Calculated properties

bare Mo(110) surface, reaction Hf(NMe2)4 → C8H23HfN4* + H* (by C-H scission; Hf(NMe2)4 = tetrakis(dimethylamido)hafnium) at a full inhibitor layer of butanethiol (bound by BuSH → C4H9S* + ½ H2; 5.9 per nm²), less one molecule per cell,, A = 1.54 nm², P = 10 Pa by transition-state theory on rev-vdW-DF2//r2SCAN+rVV10 (remark: not checked against measurements; a higher saddle may lie on the way; a product has no bond to the surface, and might desorb; an unconfirmed saddle; with estimated vibrations) -> log₁₀ of the net reaction rate per surface site (s⁻¹) at 150 °C, side reactions ignored -31.3, log₁₀ of the net reaction rate per surface site (s⁻¹) at 250 °C, side reactions ignored -26.5, log₁₀ of the net reaction rate per surface site (s⁻¹) at 350 °C, side reactions ignored -23.2
bare Ru(0001), reaction Si(nPr)Cl3 → SiC3H7Cl* + Cl* + Cl* (in which further bonds part too; Si(nPr)Cl3 = trichloro(propyl)silane), 1.01 nm² cell, gas at 10 Pa by transition-state theory on optB88-vdW//r2SCAN+rVV10 (remark: r2SCAN+rVV10 missed its lab check on sticking probabilities; other bonds change too) -> log₁₀ of the net reaction rate per surface site (s⁻¹) at 150 °C, side reactions ignored 3.8, log₁₀ of the net reaction rate per surface site (s⁻¹) at 250 °C, side reactions ignored 3.0, log₁₀ of the net reaction rate per surface site (s⁻¹) at 350 °C, side reactions ignored 2.3, log₁₀ of the net reaction rate per surface site (s⁻¹) at 450 °C, side reactions ignored 1.9
amorphous SiO2 with 4.1 OH/nm², reaction O-H* + HfCp2Cl2 → O-Hf(C5H5)Cl2* + CpH (HfCp2Cl2 = dichlorobis(cyclopentadienyl)hafnium) at a full inhibitor layer of (dimethylamino)trimethylsilane (bound by SiMe3(NMe2) + H* → SiC3H9* + C2H7N; 2.8 per nm²), A = 1.45 nm², P = 10 Pa by transition-state theory on ωB97M-V//r2SCAN+rVV10 (remark: not checked against measurements; a higher saddle may lie on the way; a spectator ligand has slipped on or left its metal; one patch of a glass that a learned potential made; the slab has a lower form; with estimated vibrations) -> log₁₀ of the net reaction rate per surface site (s⁻¹) at 150 °C, side reactions ignored -42.9, log₁₀ of the net reaction rate per surface site (s⁻¹) at 250 °C, side reactions ignored -35.3, log₁₀ of the net reaction rate per surface site (s⁻¹) at 350 °C, side reactions ignored -30.2
amorphous TiO2 with 4.1 OH/nm², reaction HfCpCl3 → Hf(C5H5)Cl2* + Cl* (HfCpCl3 = trichloro(cyclopentadienyl)hafnium), A = 1.46 nm², P = 10 Pa by transition-state theory on ωB97M-V//r2SCAN+rVV10 (remark: r2SCAN+rVV10 missed its lab check on sticking probabilities; one patch of a glass that a learned potential made; the product can fall back, so it assumes a further step that takes 1 s; the product is barely a minimum; the saddle may be that of another motion) -> log₁₀ of the net reaction rate per surface site (s⁻¹) at 150 °C, side reactions ignored -4.3, log₁₀ of the net reaction rate per surface site (s⁻¹) at 250 °C, side reactions ignored -3.4, log₁₀ of the net reaction rate per surface site (s⁻¹) at 350 °C, side reactions ignored -3.5, log₁₀ of the net reaction rate per surface site (s⁻¹) at 450 °C, side reactions ignored -4.9
bare Cu(111), reaction MoCl5 → MoCl4* + Cl* at a full inhibitor layer of butanethiol (bound by BuSH → C4H9S* + ½ H2; 6.1 per nm²), less one molecule per cell,, 1.48 nm² cell, gas at 10 Pa by transition-state theory on rev-vdW-DF2//r2SCAN+rVV10 (remark: not checked against measurements; each molecule is taken to wait as the bound ion; from a constrained structure, not a true saddle; includes a rearrangement of the surface; the adsorbed precursor is ionized, so this holds only at about one per cell; the inhibitors move aside, over an unknown barrier; the product can fall back, so it assumes a further step that takes 1 s; the top may be a constrained point on the way into the layer; with estimated vibrations) -> log₁₀ of the net reaction rate per surface site (s⁻¹) at 250 °C, side reactions ignored -1.1, log₁₀ of the net reaction rate per surface site (s⁻¹) at 400 °C, side reactions ignored -3.8, log₁₀ of the net reaction rate per surface site (s⁻¹) at 550 °C, side reactions ignored -5.6
bare W(110), reaction Hf(MeCp)2Me(OMe) → Hf(MeCp)2(OMe)* + Me* (Hf(MeCp)2Me(OMe) = methoxo(methyl)bis(methylcyclopentadienyl)hafnium) at a full inhibitor layer of ethanol (bound by EtOH → C2H5O* + ½ H2; 6.7 per nm²), 1.48 nm² cell, gas at 10 Pa by transition-state theory on optB88-vdW//r2SCAN+rVV10 (remark: not checked against measurements; a product has no bond to the surface, and might desorb; an unconfirmed saddle; the inhibitors move aside, over an unknown barrier; with estimated vibrations) -> log₁₀ of the net reaction rate per surface site (s⁻¹) at 150 °C, side reactions ignored -26.9, log₁₀ of the net reaction rate per surface site (s⁻¹) at 250 °C, side reactions ignored -22.7, log₁₀ of the net reaction rate per surface site (s⁻¹) at 350 °C, side reactions ignored -20.1
a-Si3N4 (F: 4.3 nm⁻², NH: 4.3 nm⁻²), reaction N-H* + MoCl5 → N-MoCl4* + HCl, A = 1.16 nm², P = 10 Pa by transition-state theory on rev-vdW-DF2//r2SCAN+rVV10 (remark: this method missed its lab check on sticking probabilities; its edge-sharing tetrahedra may be unusually reactive; one patch of a glass that a learned potential made; the slab has a lower form) -> log₁₀ of the net reaction rate per surface site (s⁻¹) at 150 °C, side reactions ignored -0.6, log₁₀ of the net reaction rate per surface site (s⁻¹) at 250 °C, side reactions ignored -0.6, log₁₀ of the net reaction rate per surface site (s⁻¹) at 350 °C, side reactions ignored -0.6, log₁₀ of the net reaction rate per surface site (s⁻¹) at 450 °C, side reactions ignored -0.6
amorphous Al2O3 with 7.2 OH/nm², reaction [CHO2]* + MoCl5 → Cl* + [CHO2]MoCl4* at a full inhibitor layer of HCOOH (bound by HCOOH + OH* → CHO2* + H2O; 4.5 per nm²), A = 1.11 nm², P = 10 Pa by transition-state theory on rev-vdW-DF2//r2SCAN+rVV10 (remark: not checked against measurements; an unconfirmed saddle; in the adsorbed product the ligand only bridges to the surface; one patch of a glass that a learned potential made; the product can fall back, so it assumes a further step that takes 1 s; the slab has a lower form; with estimated vibrations) -> log₁₀ of the net reaction rate per surface site (s⁻¹) at 250 °C, side reactions ignored -11.7, log₁₀ of the net reaction rate per surface site (s⁻¹) at 400 °C, side reactions ignored -12.3, log₁₀ of the net reaction rate per surface site (s⁻¹) at 550 °C, side reactions ignored -12.7
amorphous HfO2 with 6.7 OH per nm², reaction O-H* + SiH4 → O-SiH3* + H2, 1.19 nm² cell, gas at 10 Pa by transition-state theory on rev-vdW-DF2//r2SCAN+rVV10 (remark: this method missed its lab check on sticking probabilities; one patch of a glass that a learned potential made) -> log₁₀ of the net reaction rate per surface site (s⁻¹) at 150 °C, side reactions ignored -4.7, log₁₀ of the net reaction rate per surface site (s⁻¹) at 250 °C, side reactions ignored -3.5, log₁₀ of the net reaction rate per surface site (s⁻¹) at 350 °C, side reactions ignored -2.7, log₁₀ of the net reaction rate per surface site (s⁻¹) at 450 °C, side reactions ignored -2.2
NiSi(010) without adsorbates, in the Pnma convention that takes b as the shortest axis, reaction HfCl4 → HfCl3* + Cl* (with further changes of bonds), A = 1.13 nm², P = 10 Pa by transition-state theory on r2SCAN+rVV10 (remark: this method missed its lab check on sticking probabilities; includes a rearrangement of the surface; other bonds change too; the product can fall back, so it assumes a further step that takes 1 s; the product is barely a minimum; the slab has a lower form) -> log₁₀ of the net reaction rate per surface site (s⁻¹) at 150 °C, side reactions ignored -4.7, log₁₀ of the net reaction rate per surface site (s⁻¹) at 250 °C, side reactions ignored -3.6, log₁₀ of the net reaction rate per surface site (s⁻¹) at 350 °C, side reactions ignored -2.9, log₁₀ of the net reaction rate per surface site (s⁻¹) at 450 °C, side reactions ignored -2.4
amorphous Ta2O5 with 4.7 OH per nm², reaction C4H12NSi* + H2 → C4H13NSi + H* at a full inhibitor layer of bis(dimethylamino)dimethylsilane (bound by SiMe2(NMe2)2 + H* → SiC4H12N* + C2H7N; 3.1 per nm²), 1.27 nm² cell, gas at 10 Pa by transition-state theory on rev-vdW-DF2//r2SCAN+rVV10 (remark: r2SCAN+rVV10 missed its lab check on layers' densities and losses; from a constrained structure, not a true saddle; one patch of a glass that a learned potential made; the loss may only thin the layer; the slab has a lower form; with estimated vibrations) -> log₁₀ of the net reaction rate per surface site (s⁻¹) at 150 °C, side reactions ignored -26.0, log₁₀ of the net reaction rate per surface site (s⁻¹) at 250 °C, side reactions ignored -20.3, log₁₀ of the net reaction rate per surface site (s⁻¹) at 350 °C, side reactions ignored -16.4, log₁₀ of the net reaction rate per surface site (s⁻¹) at 450 °C, side reactions ignored -13.5